DFT results

NiPtO₄ (P2/m) by RPA@r2SCAN -> mixing enthalpy with respect to P-3m1 NiO₂ and P-3m1 PtO₂ 36.30 meV per atom